Computed values

Within r²SCAN+rVV10 on rescaled rev-vdW-DF2 geometries, substitutional Zn at the Ni site 2.1 Å below the Al/Ni-terminated NiAl(110) surface (remark: the same calculation in rev-vdW-DF2 missed its lab check on pure metals) is found to have a formation energy of substitutional Zn on the Ni site, referenced to solid Zn and ferromagnetic solid Ni of 1.25 eV and a segregation energy relative to the equivalent site 4.2 Å below the surface (negative if this site is favored) of -0.24 eV.

Within r²SCAN+rVV10, single Ga atom on freestanding 1T-HfS₂ monolayer with two S vacancies at nearest sites on opposite faces (remark: this method missed its lab check; may not be converged) is found to have a saddle-point energy for passing through, measured from the free-atom limit of -2.13 eV, an energy of the penetration transition state referenced to bulk Ga of 0.90 eV and an energy at the through-sheet saddle point with respect to an adatom on the defect-free sheet of 0.08 eV.

Within HSE06-D3//r²SCAN+rVV10, HCOOH adsorbed on bare monoclinic WO3(001) (coverage 0.92 per nm², intact) is found to have a binding energy to the surface (negative if bound) of -1.04 eV.

single ruthenium adatom on suspended monolayer WS₂ (1H polytype) without defects was studied in HSE06+rVV10 on r²SCAN+rVV10 geometries (remark: the same calculation in r2SCAN+rVV10 missed its lab check), where its binding energy at the most stable site, relative to the free atom (positive = bound) equals 2.23 eV and its saddle-point energy for passing through, measured from the free-atom limit equals 1.78 eV.